Cr2FeAl (F-43m) by r²SCAN -> formation energy per atom 0.02 eV atom⁻¹
Bi4 O12 Ti3 (Cc) by HSE06 -> calculated Eg 3.79 eV; vs expt.: Bi4 O12 Ti3 (phase not stated): band gap = 3.1 eV